compound; symmetry; functional; remark; heat of formation [eV per atom]
Sn2Cd6TeSSe6; Amm2, No. 38; BEEF-vdW; -; -0.45
intermetallic Sc8MgZn3Ga4; Pm-3m, No. 221; r2SCAN-L; doubtful: it includes the strain energy of another functional's geometry; -0.48
intermetallic AgCu2Al; P4mm, No. 99; r²SCAN; -; -0.06
WGe2 (tungsten digermanide); I4/mmm, No. 139; r2SCAN+SOC; -; 0.15
magnesium hafnium titanium oxide (MgHfTiO5); Cmc21, No. 36; WC; doubtful: it includes the strain energy of another functional's geometry; -3.30
intermetallic FeRh2Co; I-4m2, No. 119; r²SCAN; doubtful: it includes the strain energy of another functional's geometry; 0.00
Hf5SSe9; Cm, No. 8; r2SCAN+D3(BJ); -; -1.60
titanium niobium tungsten nitride (Ti3Nb2W2N7); P3m1, No. 156; r²SCAN; -; -1.25
intermetallic FeCo4Ni4; I4/mmm, No. 139; rev-vdW-DF2; doubtful: it includes the strain energy of another functional's geometry; -0.01
Cd2SPo; I-42d; WC; -; -0.35
intermetallic Sc4CoPd2Zn; R-3m, No. 166; PET-OMat-S (machine-learned potential); -; -0.62
tantalum niobium molybdenum silicide (TaNb2Mo2Si10); Fmmm, No. 69; r2SCAN+D3(BJ); -; -0.48